Computed values

Task: estimate the r2SCAN result for MgTaN₂ (I4₁/amd).
Answer: lattice constant a 4.288 Å, lattice constant c 8.842 Å, density 9.530 g/cm³, mean distance to the nearest neighbour 2.144 Å and shortest distance between two atoms 2.144 Å